Calculated properties

the gas-phase reaction SbCl3(OMe2) → SbCl3 + Me2O was studied in r2SCAN-D4//PBE0-D3(BJ) (remark: not checked against measurements; a ligand is only loosely held), where its BDE at 298 K equals 34.0 kJ mol⁻¹. the gas-phase reaction In(NEt2)3 → In(NEt2)2 + NEt2 was studied in ωB97M-V//PBE0-D3(BJ) (remark: not checked against measurements), where its BDE at 298 K equals 236.2 kJ mol⁻¹, its free energy change ΔG for the reaction at 298 K, 1 bar equals 173 kJ mol⁻¹, its free energy change ΔG for the reaction at 500 K, 1 bar equals 129 kJ mol⁻¹ and its free energy change ΔG for the reaction at 700 K, 1 bar equals 85 kJ mol⁻¹. the gas-phase reaction WF6(NH2Me) → WF6 + MeNH2 was studied in CCSD(T)//PBE0-D3(BJ), where its BDE at 298 K equals 58.1 kJ mol⁻¹. Within CCSD(T)//PBE0-D3(BJ), the gas-phase reaction Si(OH)2 → Si(OH) + OH (remark: not checked against measurements) is found to have a BDE at 298 K of 523.0 kJ mol⁻¹. the gas-phase reaction SrCl2 → SrCl + Cl was studied in ωB97M(2)//PBE0-D3(BJ) (remark: not checked against measurements), where its BDE at 298 K equals 462.6 kJ mol⁻¹. Within ωB97M-V//PBE0-D3(BJ), the gas-phase reaction Hf(NMe2)3(NEt2) → Hf(NMe2)3 + NEt2 (remark: not checked against measurements) is found to have a BDE at 298 K of 395.3 kJ mol⁻¹, a free energy change ΔG for the reaction at 298 K, 1 bar of 337 kJ mol⁻¹, a free energy change ΔG for the reaction at 500 K, 1 bar of 296 kJ mol⁻¹ and a free energy change ΔG for the reaction at 700 K, 1 bar of 256 kJ mol⁻¹. Within ωB97M(2)//PBE0-D3(BJ), the gas-phase reaction AlMe2Cl(CO) → AlMe2Cl + CO (remark: this method missed its lab check) is found to have a BDE at 298 K of 29.9 kJ mol⁻¹. Within PBE0-D3(BJ), the gas-phase reaction PdCl2(cod) → PdCl(cod) + Cl (cod: 1,5-cyclooctadiene) (remark: not checked against measurements) is found to have a BDE at 298 K of 286.5 kJ mol⁻¹ and an entropy of reaction, ΔS_rxn (T = 298 K, P = 1 bar) of 155 J/(mol K). the gas-phase reaction GeMe3(NHtBu) → GeMe3 + NHtBu was studied in ωB97M(2)//PBE0-D3(BJ) (remark: not checked against measurements), where its BDE at 298 K equals 352.0 kJ mol⁻¹. the gas-phase reaction Si(OMe)3(OiPr) → Si(OMe)3 + OiPr was studied in PBE0-D3(BJ) (remark: not checked against measurements), where its BDE at 298 K equals 497.9 kJ mol⁻¹ and its entropy of reaction, ΔS_rxn (T = 298 K, P = 1 bar) equals 195 J/(mol K). Within PBE0-D3(BJ), the gas-phase reaction SeCl(NHMe) → SeCl + NHMe (remark: not checked against measurements) is found to have a BDE at 298 K of 242.9 kJ mol⁻¹ and an entropy of reaction, ΔS_rxn (T = 298 K, P = 1 bar) of 156 J/(mol K). the gas-phase reaction GeBr2 → GeBr + Br was studied in ωB97M-V//PBE0-D3(BJ), where its BDE at 298 K equals 321.2 kJ mol⁻¹, its free energy change ΔG for the reaction at 298 K, 1 bar equals 287 kJ mol⁻¹, its free energy change ΔG for the reaction at 500 K, 1 bar equals 263 kJ mol⁻¹ and its free energy change ΔG for the reaction at 700 K, 1 bar equals 239 kJ mol⁻¹. the gas-phase reaction Sc(NiPr2)3 → Sc(NiPr2)2 + NiPr2 was studied in ωB97M-V//PBE0-D3(BJ) (remark: not checked against measurements), where its BDE at 298 K equals 380.8 kJ mol⁻¹, its free energy change ΔG for the reaction at 298 K, 1 bar equals 311 kJ mol⁻¹, its free energy change ΔG for the reaction at 500 K, 1 bar equals 264 kJ mol⁻¹ and its free energy change ΔG for the reaction at 700 K, 1 bar equals 218 kJ mol⁻¹. the gas-phase reaction InBr3(NH3) → InBr3 + NH3 was studied in ωB97M(2)//PBE0-D3(BJ) (remark: this method missed its lab check), where its BDE at 298 K equals 114.0 kJ mol⁻¹. the gas-phase reaction Ru(Me-amd)2(CO)2 → Ru(Me-amd)2(CO) + CO (Me-amd: N,N'-dimethylacetamidinato) was studied in ωB97M(2)//PBE0-D3(BJ) (remark: this method missed its lab check), where its BDE at 298 K equals 181.0 kJ mol⁻¹. the gas-phase reaction SnH3(OH) → SnH2(OH) + H was studied in r2SCAN-D4//PBE0-D3(BJ), where its BDE at 298 K equals 296.4 kJ mol⁻¹. Within ωB97M-V//PBE0-D3(BJ), the gas-phase reaction Cu(acac)(CO) → Cu(acac) + CO (acac: acetylacetonato) (remark: this method missed its lab check) is found to have a BDE at 298 K of 136.2 kJ mol⁻¹, a free energy change ΔG for the reaction at 298 K, 1 bar of 92 kJ mol⁻¹, a free energy change ΔG for the reaction at 500 K, 1 bar of 61 kJ mol⁻¹ and a free energy change ΔG for the reaction at 700 K, 1 bar of 31 kJ mol⁻¹. Within r2SCAN-D4//PBE0-D3(BJ), the gas-phase reaction Sc(SiH3)Cl2 → ScCl2 + SiH3 (remark: not checked against measurements) is found to have a BDE at 298 K of 215.9 kJ mol⁻¹. the gas-phase reaction Ca(guan)2 → Ca(guan) + guan (guan: N,N'-diisopropyl-2-dimethylamidoguanidinato) was studied in r2SCAN-D4//PBE0-D3(BJ) (remark: not checked against measurements), where its BDE at 298 K equals 397.4 kJ mol⁻¹. Within PBE0-D3(BJ), the gas-phase reaction Cu(acac)(NCMe) → Cu(acac) + MeCN (NCMe: acetonitrile, acac: acetylacetonato) (remark: this method missed its lab check) is found to have a BDE at 298 K of 118.6 kJ mol⁻¹ and an entropy of reaction, ΔS_rxn (T = 298 K, P = 1 bar) of 118 J/(mol K). Within r2SCAN-D4//PBE0-D3(BJ), the gas-phase reaction Sb(vinyl)Cl2 → SbCl2 + vinyl (remark: not checked against measurements) is found to have a BDE at 298 K of 253.2 kJ mol⁻¹. the gas-phase reaction GaF(OH)2 → GaF(OH) + OH was studied in r2SCAN-D4//PBE0-D3(BJ) (remark: not checked against measurements), where its BDE at 298 K equals 402.6 kJ mol⁻¹. Within PBE0-D3(BJ), the gas-phase reaction SiCl3(OtBu) → SiCl2(OtBu) + Cl is found to have a BDE at 298 K of 455.8 kJ mol⁻¹ and an entropy of reaction, ΔS_rxn (T = 298 K, P = 1 bar) of 145 J/(mol K). the gas-phase reaction GaMe2(SH) → GaMe2 + SH was studied in ωB97M-V//PBE0-D3(BJ) (remark: not checked against measurements), where its BDE at 298 K equals 372.4 kJ mol⁻¹, its free energy change ΔG for the reaction at 298 K, 1 bar equals 329 kJ mol⁻¹, its free energy change ΔG for the reaction at 500 K, 1 bar equals 300 kJ mol⁻¹ and its free energy change ΔG for the reaction at 700 K, 1 bar equals 271 kJ mol⁻¹.